Calculated properties

Within r2SCAN+rVV10, a MnGa (110) (P4/mmm)/CdSe (11-20) (P6_3mc) junction (remark: this method failed a lab check: work of separation) is found to have an ideal work of separation of 0.86 J m⁻².

a Ni (111) (Fm-3m)/Cs2PbCl6 (111) (Fm-3m) junction was studied in r2SCAN+rVV10 (remark: this method failed a lab check: work of separation), where its ideal work of separation equals 1.66 J m⁻².

Within HSE06 + SOC, Cd0.625Hg0.375Te/MgTe, strained to Zn0.0625Cd0.9375Te (001) is found to have an Ec(second layer) - Ec(first layer) of 1.484 eV, an Ev(first layer) - Ev(second layer) of 0.879 eV, a calculated band gap Eg of the first layer of 0.599 eV and a calculated band gap Eg of the second layer of 2.962 eV.

Ag (100) (Fm-3m)/Sb2S3 (100) (Pnma) was studied in r2SCAN+rVV10 with HSE06 band edges (remark: this method failed a lab check: a barrier's change between two metals on one substrate), where its n-SBH equals 0.31 eV and its p-SBH equals 1.47 eV.